1. TlSe-type TlInS2 [I4/mcm]: r²SCAN+rVV10 shear modulus 16 GPa, Young's modulus of elasticity 43 GPa
2. monoclinic Ti4Be4Pb2Sr3O17 [C2]: r2SCAN density ρ 5.76 g cm⁻³, decomposition energy ΔEd (compound minus competing phases) 63 meV atom⁻¹, cohesion energy 6.07 eV per atom
3. triclinic Sn4AlNaGe [P1], temperature: 900, bands: hse06, carriers: holes, doping: 19: r²SCAN's bands fitted to HSE06's (with spin-orbit coupling) electronic band gap used (HSE06 hybrid functional, spin-orbit effects included) 0.81 eV
4. tetragonal CuCo4Nb3Ti2Ge5 [I-4m2]: r2SCAN ΔHf -0.51 eV per atom